First-principles data

Q: What does r²SCAN give for BaMgPdAl (space group R3m, no. 160)?
A: The ρλ product along the least favorable axis is 48.0 ×10⁻¹⁶ Ω m².

Q: What does r²SCAN give for Ca2Ir5SnSi2 (space group P4/mbm)?
A: The ρλ product along the least favorable axis is 43.9 ×10⁻¹⁶ Ω m².

Task: estimate the r²SCAN result for InTiS2 (space group C2/m, no. 12).
Answer: ρλ product along the least favorable axis 61.0 ×10⁻¹⁶ Ω m²

Task: estimate the r²SCAN result for SrPtZn2 (space group Pnma, no. 62).
Answer: ρλ product along the least favorable axis 33.0 ×10⁻¹⁶ Ω m²

Q: What does r²SCAN give for Sc4C2Se (space group Cmcm, no. 63)?
A: The ρλ product along the least favorable axis is 57.1 ×10⁻¹⁶ Ω m².

Task: estimate the r2SCAN+rVV10 result for CuSb2 (space group P-3m1, no. 164).
Answer: ρλ product along the least favorable axis 11.0 ×10⁻¹⁶ Ω m²

Q: What does r²SCAN give for Ca2MgPd2Ga5 (space group P4/mbm)?
A: The ρλ product along the least favorable axis is 22.2 ×10⁻¹⁶ Ω m².

Task: estimate the r2SCAN+U result for Ag2Ni2PtO6 (space group C2/m, no. 12).
Answer: ρλ product along the least favorable axis 46.3 ×10⁻¹⁶ Ω m² and transport spin polarisation 100 %